Computed values

Q: What does SevenNet-l3i5 (machine-learned potential) give for cubic Ir3Ge [#225]?
A: The elastic constant C11 is 172.8 GPa, the elastic constant C12 is 267.2 GPa and the elastic constant C44 is -245.8 GPa.

Q: What does PBEsol give for cubic yttrium bismuthide [#221] (remark: doubtful: the cell is unstable against strain in DFT)?
A: The elastic constant C11 is 48.35 GPa, the elastic constant C12 is 67.51 GPa and the elastic constant C44 is -33.32 GPa.

Q: What does PBEsol give for rhombohedral ZnLa2MnO6 [#148]?
A: The elastic constant C11 is 246.3 GPa, the elastic constant C12 is 162.5 GPa, the elastic constant C13 is 117.4 GPa, the elastic constant C33 is 283.6 GPa, the elastic constant C44 is 33.49 GPa and the largest spin moment on one atom is 2.487 μB.

Task: estimate the SevenNet-0 (machine-learned potential) result for Pb3In2O5Se [P4/mmm] (on the lattice of Ba3In2O5Se).
Answer: elastic constant C11 88.20 GPa, elastic constant C12 69.59 GPa, elastic constant C13 31.99 GPa, elastic constant C33 43.85 GPa and elastic constant C44 -61.64 GPa

Q: What does r2SCAN give for tetragonal silver bismuth telluride [#122] (remark: doubtful: the cell is unstable against strain in DFT)?
A: The elastic constant C11 is 39.80 GPa, the elastic constant C12 is 34.67 GPa, the elastic constant C13 is 34.39 GPa, the elastic constant C33 is 41.65 GPa and the elastic constant C44 is -32.57 GPa.

Task: estimate the rev-vdW-DF2 result for rhombohedral potassium oxide [#166].
Answer: elastic constant C11 34.26 GPa, elastic constant C12 10.31 GPa, elastic constant C13 2.94 GPa, elastic constant C33 5.31 GPa and elastic constant C44 0.15 GPa

Task: estimate the PET-OMat-S (machine-learned potential) result for KTl2TaSe4 [I-42m] (on the lattice of RbTl2TaSe4).
Answer: elastic constant C11 40.55 GPa, elastic constant C12 4.78 GPa, elastic constant C13 7.02 GPa, elastic constant C33 15.50 GPa and elastic constant C44 0.66 GPa

Q: What does PET-OMat-S (machine-learned potential) give for tetragonal CoNi2In [#123]?
A: The elastic constant C11 is 134.7 GPa, the elastic constant C12 is 156.1 GPa, the elastic constant C13 is 126.5 GPa, the elastic constant C33 is 179.4 GPa and the elastic constant C44 is 77.41 GPa.

Q: What does PET-OMat-S (machine-learned potential) give for tetragonal CoAl2 [#139]?
A: The elastic constant C11 is 139.1 GPa, the elastic constant C12 is 151.1 GPa, the elastic constant C13 is 113.1 GPa, the elastic constant C33 is 172.0 GPa and the elastic constant C44 is 125.0 GPa.

Q: What does SevenNet-0 (machine-learned potential) give for FeRh2Ge [Fm-3m]?
A: The elastic constant C11 is 146.5 GPa, the elastic constant C12 is 188.3 GPa and the elastic constant C44 is -83.47 GPa.

Task: estimate the MACE-MPA-0 (machine-learned potential) result for Ti3IrNi3Si5 [R3m].
Answer: elastic constant C11 185.4 GPa, elastic constant C12 111.3 GPa, elastic constant C13 114.6 GPa, elastic constant C33 168.3 GPa and elastic constant C44 -36.90 GPa

Q: What does MACE-MPA-0 (machine-learned potential) give for KBr3 [R-3m]?
A: The elastic constant C11 is 12.72 GPa, the elastic constant C12 is 7.43 GPa, the elastic constant C13 is 8.61 GPa, the elastic constant C33 is 20.59 GPa and the elastic constant C44 is -0.66 GPa.

Task: estimate the PET-OMAD-S+D3(BJ) (machine-learned potential) result for rhombohedral LaH2Br [#166] (constrained to the LaH2I lattice).
Answer: elastic constant C11 97.81 GPa, elastic constant C12 56.11 GPa, elastic constant C13 -10.37 GPa, elastic constant C33 -19.87 GPa and elastic constant C44 -6.60 GPa

Q: What does SevenNet-0 (machine-learned potential) give for tetragonal AuCu2Al3 [#123]?
A: The elastic constant C11 is 115.7 GPa, the elastic constant C12 is 122.0 GPa, the elastic constant C13 is 123.3 GPa, the elastic constant C33 is 167.5 GPa and the elastic constant C44 is 23.45 GPa.

Q: What does EAM (force field) give for tetragonal Ti3Co2Cu2 [#139]?
A: The elastic constant C11 is 122.5 GPa, the elastic constant C12 is 122.5 GPa, the elastic constant C13 is 112.2 GPa, the elastic constant C33 is 146.8 GPa and the elastic constant C44 is 79.32 GPa.

Q: What does SevenNet-l3i5 (machine-learned potential) give for tetragonal Na2TiFCl4 [#123]?
A: The elastic constant C11 is 42.97 GPa, the elastic constant C12 is 5.83 GPa, the elastic constant C13 is 6.31 GPa, the elastic constant C33 is 109.6 GPa and the elastic constant C44 is -3.76 GPa.

Q: What does SevenNet-l3i5 (machine-learned potential) give for Ag2Al [I4/mmm]?
A: The elastic constant C11 is 87.88 GPa, the elastic constant C12 is 96.96 GPa, the elastic constant C13 is 85.21 GPa, the elastic constant C33 is 114.2 GPa and the elastic constant C44 is 26.17 GPa.

Q: What does SevenNet-l3i5 (machine-learned potential) give for trigonal FeCoPd2 [#156]?
A: The elastic constant C11 is 287.7 GPa, the elastic constant C12 is 187.8 GPa, the elastic constant C13 is 80.86 GPa, the elastic constant C33 is 269.1 GPa and the elastic constant C44 is -39.50 GPa.

Task: estimate the PET-OMat-S (machine-learned potential) result for rhombohedral Y2CoAuO6 [#148].
Answer: elastic constant C11 172.7 GPa, elastic constant C12 176.5 GPa, elastic constant C13 49.96 GPa, elastic constant C33 123.8 GPa and elastic constant C44 1.48 GPa

Task: estimate the SevenNet-0 (machine-learned potential) result for rhombohedral NaUF6 [#148] (remark: doubtful: the cell is unstable against strain in DFT).
Answer: elastic constant C11 15.83 GPa, elastic constant C12 37.65 GPa, elastic constant C13 10.51 GPa, elastic constant C33 5.57 GPa and elastic constant C44 4.62 GPa

Q: What does PET-MAD-S 1.6+D3(BJ) (machine-learned potential) give for rhombohedral calcium hexafluoroplumbate [#148] (remark: doubtful: the cell is unstable against strain in DFT)?
A: The elastic constant C11 is 84.78 GPa, the elastic constant C12 is 53.91 GPa, the elastic constant C13 is 29.26 GPa, the elastic constant C33 is 140.9 GPa and the elastic constant C44 is -3.20 GPa.

Task: estimate the MACE-MPA-0 (machine-learned potential) result for cubic TaCu [#221].
Answer: elastic constant C11 133.7 GPa, elastic constant C12 190.3 GPa and elastic constant C44 88.27 GPa

Task: estimate the SevenNet-l3i5 (machine-learned potential) result for tetragonal CsHfSb [#129].
Answer: elastic constant C11 23.01 GPa, elastic constant C12 14.47 GPa, elastic constant C13 -0.56 GPa, elastic constant C33 -0.94 GPa and elastic constant C44 -0.14 GPa

Q: What does GFN1-xTB (tight binding) give for tetragonal In4NPAs2 [#115]?
A: The elastic constant C11 is 91.18 GPa, the elastic constant C12 is 45.10 GPa, the elastic constant C13 is 49.16 GPa, the elastic constant C33 is 73.45 GPa and the elastic constant C44 is -6.47 GPa.

Q: What does EAM (force field) give for trigonal TaMo4Ni [#156]?
A: The elastic constant C11 is 172.9 GPa, the elastic constant C12 is 90.04 GPa, the elastic constant C13 is 63.62 GPa, the elastic constant C33 is 204.6 GPa and the elastic constant C44 is 16.01 GPa.

Task: estimate the r2SCAN result for tetragonal RhPdBi [#129] (remark: doubtful: the cell is unstable against strain in DFT).
Answer: elastic constant C11 166.0 GPa, elastic constant C12 97.71 GPa, elastic constant C13 100.8 GPa, elastic constant C33 210.4 GPa and elastic constant C44 -21.24 GPa

Q: What does PET-MAD-S 1.6 (machine-learned potential) give for tetragonal BaAgZn6 [#123] (remark: doubtful: the cell is unstable against strain in DFT)?
A: The elastic constant C11 is 89.81 GPa, the elastic constant C12 is 18.49 GPa, the elastic constant C13 is 40.21 GPa, the elastic constant C33 is 76.44 GPa and the elastic constant C44 is -3.06 GPa.

Q: What does vdW-DF2 give for SeF6 [Im-3m] (at 6 GPa)?
A: The elastic constant C11 is 153.4 GPa, the elastic constant C12 is 14.62 GPa and the elastic constant C44 is -7.75 GPa.

Task: estimate the r2SCAN result for tetragonal WAl4 [#87] (remark: doubtful: the cell is unstable against strain in DFT).
Answer: elastic constant C11 145.9 GPa, elastic constant C12 181.0 GPa, elastic constant C13 98.69 GPa, elastic constant C33 222.6 GPa and elastic constant C44 60.84 GPa

Task: estimate the PET-OMat-S (machine-learned potential) result for Mn2Rh3Ge [P63/mmc] (on the lattice of Mn2Co3Ge).
Answer: elastic constant C11 387.7 GPa, elastic constant C12 26.42 GPa, elastic constant C13 -12.57 GPa, elastic constant C33 194.4 GPa and elastic constant C44 -40.90 GPa

Task: estimate the PET-OMat-S (machine-learned potential) result for ZrNb2SiC4 [R3m].
Answer: elastic constant C11 177.4 GPa, elastic constant C12 410.1 GPa, elastic constant C13 149.8 GPa, elastic constant C33 441.7 GPa and elastic constant C44 -576.4 GPa

Q: What does PBEsol give for KTaF6 [P42/mcm]?
A: The elastic constant C11 is 28.09 GPa, the elastic constant C12 is 16.17 GPa, the elastic constant C13 is 12.50 GPa, the elastic constant C33 is 24.12 GPa and the elastic constant C44 is -0.06 GPa.